Q: What does PET-MAD-S 1.6 (machine-learned potential) give for carborundum in P3m1?
A: The structural energy difference relative to the P63mc form is 1.33 meV atom⁻¹.